Computed values

formula & theory & remark & refractive index (633 nm) \\
\hline
amorphous 81.7SnO$_{2}$–14.2In$_{2}$O$_{3}$–4.1Al$_{2}$O$_{3}$ (mol%) & r²SCAN with HSE06's shift & a learned potential made the glass & 2.064 \\
amorphous 44ZnO–19In$_{2}$O$_{3}$–36.9SnO$_{2}$ (mol%) & r²SCAN with HSE06's shift & a learned potential made the glass & 2.114 \\
amorphous Sn50In34Al8Si8 oxide & r²SCAN with HSE06's shift & a learned potential made the glass & 2.014 \\
amorphous In49Sn39Zr12 oxide & r²SCAN with HSE06's shift & a learned potential made the glass & 2.108 \\
amorphous In69Ga21Al10 oxide & r²SCAN with HSE06's shift & a learned potential made the glass & 2.042 \\
amorphous 79.8ZnO–13.8SnO$_{2}$–6.4Ga$_{2}$O$_{3}$ (mol%) & r²SCAN with HSE06's shift & a learned potential made the glass & 2.048 \\
amorphous H$_{44}$Si$_{27}$C$_{24}$N$_{5}$ (2.142 g/cm3) & r²SCAN with HSE06's shift & a learned potential made the glass; this method failed a lab check: refractive index & 2.156 \\
amorphous 79.5ZnO–20.5In$_{2}$O$_{3}$ (mol%) & r²SCAN with HSE06's shift & a learned potential made the glass & 2.172 \\
amorphous 59.8Ga$_{2}$O$_{3}$–27.1In$_{2}$O$_{3}$–13.1SnO$_{2}$ (mol%) & r²SCAN with HSE06's shift & a learned potential made the glass & 1.973 \\
amorphous 64In$_{2}$O$_{3}$–20Al$_{2}$O$_{3}$–16Ga$_{2}$O$_{3}$ (mol%) & r²SCAN with HSE06's shift & a learned potential made the glass & 1.986 \\
amorphous 52.1Al$_{2}$O$_{3}$–13.2La$_{2}$O$_{3}$–23.1SiO$_{2}$–11.6HfO$_{2}$ (mol%) & r²SCAN with HSE06's shift & a learned potential made the glass & 1.775 \\
amorphous 45.9In$_{2}$O$_{3}$–32.1Ga$_{2}$O$_{3}$–16.5ZnO–5.5Al$_{2}$O$_{3}$ (mol%) & r²SCAN with HSE06's shift & a learned potential made the glass & 2.000 \\
amorphous 29.9Ga$_{2}$O$_{3}$–44.2ZnO–26SnO$_{2}$ (mol%) & r²SCAN with HSE06's shift & a learned potential made the glass & 1.953 \\
amorphous 83.6ZnO–5.8In$_{2}$O$_{3}$–10.6SiO$_{2}$ (mol%) & r²SCAN with HSE06's shift & a learned potential made the glass & 1.974 \\
amorphous Sn61Zn30In9 oxide & r²SCAN with HSE06's shift & a learned potential made the glass & 2.075 \\
amorphous Si38H35N27 at 2.098 g/cm³ & r²SCAN with HSE06's shift & a learned potential made the glass; this method failed a lab check: refractive index & 2.209 \\